Computed values

| Formula | Case | Method | Remark | Site spin magnetisation (Voronoi-cell integration) [electrons] | s-orbital spin population in the atom's PAW sphere [electrons] | net p-electron spin within the atom's projector augmented-wave sphere [electrons] | d-orbital spin population in the atom's PAW sphere [electrons] |
|---|---|---|---|---|---|---|---|
| diamond cubic Si | point defect Hf_i, charge +2, spin 1, about C3v symmetry, nucleus: Si with 4 Si at 2.33 to 2.44 Å and 1 Hf at 2.56 Å, 2.56 Å from the atom with the most spin | HSE | the ground state is unsure | 0.081 | -0.001 | 0.012 | 0.007 |